When an H atom (neighbours Zn at 1.82 Å (which has 3 O), Zn at 1.87 Å (3 O), In at 1.97 Å (5 O); nearest O at 2.70 and 2.73 Å) at an O vacancy holding two H (charge 0; as two H on metals; the missing O was bonded to 1 In and 3 Zn; nearest metals Zn at 1.8 Å, In at 1.9 Å, Zn at 2.0 Å, Zn at 3.2 Å and Zn at 3.2 Å) in InGaZnO₄ in a low-density amorphous state at 4.75 g/cm³ is calculated with LAK on r2SCAN geometries (remark: such values missed their lab check, which had only other elements; a learned potential made the glass; includes a lasting rearrangement of the glass), the quadrupole coupling C_Q of ²H is -0.042 MHz and the field-gradient asymmetry η is 0.81.

When an H atom (of a hydroxyl; nearest O at 0.969 and 1.97 Å; its O has Ga at 1.94 Å (which has 5 O), Ga at 1.95 Å (5 O)) at interstitial H (charge +1; as a hydroxyl; nearest metals Ga at 2.5 Å, Ga at 2.6 Å, Ga at 2.6 Å, Ga at 3.1 Å and Ga at 3.2 Å) in amorphous In-Ga-Zn-O (In:Ga:Zn = 1:4:1) is calculated with LAK on r2SCAN geometries (remark: such values missed their lab check, which had only other elements; a learned potential made the glass), the quadrupole coupling C_Q of ²H is 0.280 MHz and the field-gradient asymmetry η is 0.03.

We ran r²SCAN on an H atom (neighbours Ga at 1.57 Å (which has 3 O), Zn at 1.88 Å (4 O); nearest O at 2.42 and 2.62 Å) at an O vacancy with one H 3.5 Å away (charge -1; as H on metal; the missing O was bonded to 1 Ga and 3 Zn; the metals nearest to the vacant site are Zn at 1.5 Å, Ga at 1.7 Å, Zn at 2.0 Å, In at 3.3 Å and Ga at 3.5 Å) in amorphous In-Ga-Zn oxide (In:Ga:Zn = 3:2:1) (remark: such values missed their lab check, which had only other elements; a learned potential made the glass; metals trap two of the electrons, and in HSE06 such forms are almost never as stable as charge +1) and found that its quadrupole coupling C_Q of ²H is 0.085 MHz and its field-gradient asymmetry η is 0.15.

We ran LAK on r2SCAN geometries on an H atom (neighbours In at 1.89 Å (which has 5 O), In at 1.97 Å (4 O), In at 2.28 Å (5 O); nearest O at 2.36 and 2.37 Å) at interstitial H (charge -1; as H on metal; nearest metals In at 1.9 Å, In at 2.0 Å, In at 2.3 Å, Ga at 3.2 Å and In at 3.3 Å) in amorphous oxide of In and Ga in the atomic ratio 2:1 (remark: such values missed their lab check, which had only other elements; a learned potential made the glass; usually not the lowest form at this charge) and found that its quadrupole coupling C_Q of ²H is -0.043 MHz and its field-gradient asymmetry η is 0.64.